CuBr bulk phase [F-43m], etch reaction CuBr(s) + 2 pyridine(g) → CuBr(py)2(g) (py = pyridine) by ωB97M-V//r2SCAN+rVV10 (remark: only r2SCAN+rVV10 has a lab check's verdict) -> overall reaction energy, normalized per atom removed 0.15 eV
SnF4 bulk phase [I4/mmm], etch reaction SnF4(s) + 3 Hdmae(g) → SnF(dmae)3(g) + 3 HF(g) (dmae = 2-dimethylaminoethoxide) by r2SCAN+rVV10 -> overall reaction energy, normalized per atom removed 1.32 eV
amorphous HfF4, reaction Hf* + 4 F* + 4 Zn(C2H5)2(g) → Hf vacancy + Hf(C2H5)4(g) + 4 ZnF(C2H5)(g) at a top Hf atom (originally bonded to 6 F), 1.39 nm² cell by r2SCAN+rVV10 (remark: this method missed its lab check on which materials etch; one site of one small amorphous model) -> overall reaction energy, normalized per atom removed 7.87 eV
sixfold-coordinated site on ScF3(100), reaction Sc* + 3 F* + PMe3(g) → Sc vacancy + ScF3(PMe3)(g) at a top Sc atom (originally bonded to 6 F), 1.62 nm² surface cell by RPBE//r2SCAN+rVV10 (remark: not checked against measurements; includes a rearrangement of the surface; the vacancy's form may be peculiar to r2SCAN+rVV10) -> overall reaction energy, normalized per atom removed 3.13 eV
pristine α-Al2O3(0001), reaction Al* + 3 HCl(g) + 2 NMe3(g) → Al vacancy holding 3 H + AlCl3(NMe3)2(g) at a top Al atom (originally bonded to 3 O), 1.37 nm² surface cell by rev-vdW-DF2//r2SCAN+rVV10 (remark: not checked against measurements) -> overall reaction energy, normalized per atom removed -3.66 eV
GaF3(01-12) with one added GaF3 unit, reaction Ga* + 3 F* + HI(g) → GaF2I(g) + HF(g) at the added Ga atom (originally bonded to 6 F), 2.01 nm² cell by r2SCAN+rVV10 (remark: this method missed its lab check on which materials etch) -> overall reaction energy, normalized per atom removed 2.35 eV
(010) YF3, reaction Y* + 3 F* + 3 SiBr4(g) → Y vacancy + YBr3(g) + 3 SiFBr3(g) at a top Y atom (originally bonded to 8 F), 1.66 nm² surface cell by r2SCAN+rVV10 (remark: this method missed its lab check on which materials etch) -> overall reaction energy, normalized per atom removed 4.89 eV
(100) crystal plane of beta-phase ZrF4, as a surface, reaction Zr* + 4 F* + 2 H2O(g) → Zr vacancy + ZrF2(OH)2(g) + 2 HF(g) at a top Zr atom (originally bonded to 6 F), 1.54 nm² surface cell by HSE06-D3(BJ)//r2SCAN+rVV10 (remark: r2SCAN+rVV10 missed its lab check on which materials etch) -> overall reaction energy, normalized per atom removed 4.11 eV
(111) CdF2, reaction Cd* + 2 F* + Hacac(g) → Cd vacancy + CdF(acac)(g) + HF(g) at a top Cd atom (originally bonded to 7 F), 1.50 nm² surface cell by HSE06-D3(BJ)//r2SCAN+rVV10 (remark: r2SCAN+rVV10 missed its lab check on which materials etch) -> overall reaction energy, normalized per atom removed 3.83 eV
BaF2(111), reaction Ba* + 2 F* + 2 SiCl4(g) → Ba vacancy + BaCl2(g) + 2 SiFCl3(g) at a top Ba atom (originally bonded to 7 F), 1.48 nm² cell by ωB97M-V//r2SCAN+rVV10 (remark: r2SCAN+rVV10 missed its lab check on which materials etch) -> overall reaction energy, normalized per atom removed 4.60 eV
bulk NiO [Fm-3m], etch reaction NiO(s) + 2 HCl(g) + 2 pyridine(g) → NiCl2(py)2(g) + H2O(g) (py = pyridine) by ωB97M-V//r2SCAN+rVV10 (remark: only r2SCAN+rVV10 has a lab check's verdict; a structure isn't fully relaxed; another spin state is close in energy) -> overall reaction energy, normalized per atom removed -1.57 eV
Ga2O3 bulk phase [C2/m], etch reaction 1/2 Ga2O3(s) + 3 Hdmae(g) → Ga(dmae)3(g) + 1.5 H2O(g) (dmae = 2-dimethylaminoethoxide) by RPBE//r2SCAN+rVV10 (remark: only r2SCAN+rVV10 has a lab check's verdict) -> overall reaction energy, normalized per atom removed 0.57 eV
bulk LaCl3 [P63/m], etch reaction LaCl3(s) + 2 Hacnac(g) → LaCl(acnac)2(g) + 2 HCl(g) (acnac = 4-iminopent-2-en-2-olate) by ωB97M-V//r2SCAN+rVV10 (remark: only r2SCAN+rVV10 has a lab check's verdict) -> overall reaction energy, normalized per atom removed 3.53 eV
m-HfO2(-111) fluorinated to 18.3 F per nm², reaction Hf* + 4 F* + C2H6(g) → Hf vacancy + HfF3(C2H5)(g) + HF(g) at a top Hf atom (originally bonded to 6 F; already out on the surface, 6.3 Å from its lattice site), reconstructed surface, 1.31 nm² cell by ωB97M-V//r2SCAN+rVV10 (remark: r2SCAN+rVV10 missed its lab check on which materials etch; the surface has many rebuilt forms, and lower ones may exist; the surface is metastable, as it has a lower form) -> overall reaction energy, normalized per atom removed 4.89 eV
fluorinated anatase TiO2(101) surface bearing 10.3 F per nm², reaction Ti* + 4 F* + Ga(NMe2)3(g) → Ti vacancy + TiF3(NMe2)(g) + GaF(NMe2)2(g) at a top Ti atom (originally bonded to 4 O and 2 F), 1.16 nm² surface cell by ωB97M-V//r2SCAN+rVV10 (remark: r2SCAN+rVV10 missed its lab check on which materials etch) -> overall reaction energy, normalized per atom removed 3.69 eV
bulk MnCl2 [R-3m], etch reaction MnCl2(s) + N2H4(g) → MnCl2(N2H4)(g) by RPBE//r2SCAN+rVV10 (remark: only r2SCAN+rVV10 has a lab check's verdict) -> overall reaction energy, normalized per atom removed 0.07 eV